At the vdW-DF-cx level, Na4Br3F (space group Pm-3m) shows an atomic volume of 24.5 A^3/atom.
According to RPBE, a sheet of Mo2SeS3 has an electron affinity χ of 3.91 eV.